Simulation summary

PET-OMat-S (machine-learned potential) run on Ca3YLu2Co6 (Cmmm) finished: bulk modulus B = 43 GPa
PET-OMat-S (machine-learned potential) run on monoclinic Ga4BAs3Sb2 (Cm) finished: bulk modulus B = 60 GPa